According to r²SCAN+rVV10, Cu₂SiTe₄ in I4̄2m, no. 121 has an optical absorption per unit volume of a small spherical particle in water between 400 and 700 nm of 11 μm²/μm³ and an optical absorption per unit volume of a small spherical particle in water between 700 and 1350 nm of 23 μm²/μm³.